DFT results

crystal & space group & case & method & remark & shortest Al-Al distance (among the unstrained crystal's neighbours, at the highest stress) [Å] & longest Al-Al distance (among the unstrained crystal's neighbours, at the highest stress) [Å] & shortest Pt-Al distance (among the unstrained crystal's neighbours, at the highest stress) [Å] & longest Pt-Al distance (among the unstrained crystal's neighbours, at the highest stress) [Å] \\
\hline
Al$_2$Pt & Fm$\bar{3}$m & fluorite structure, [100] tension at a constant hydrostatic pressure of 4 GPa, other stress components relaxed, stress and strain relative to the hydrostatic state & r2SCAN & past the first instability in r2SCAN & 2.54 & 4.53 & 2.89 & 2.89 \\